formula	space group	theory	surface energy [J/m2]
(111)-oriented CaRhSi surface	P2_13, No. 198	r²SCAN	1.19